DFT results

CaSrNaGeN₃ (C2/m)
functional: r2SCAN meta-GGA
density: 4.21 g/cm³
cohesive energy: 4.02 eV/atom